First-principles data

At the MACE-MPA-0 (machine-learned potential) level, a neutral Nb vacancy in NbSi2 (space group P3112) (27-atom cell, Si-rich) shows a defect formation energy of 1.9 eV. According to WC, a (010)-oriented BaMo2F8 surface (space group Immm) (8.3 Å film) (remark: not the ground state) has a largest spin moment on one atom of 2.421 μB.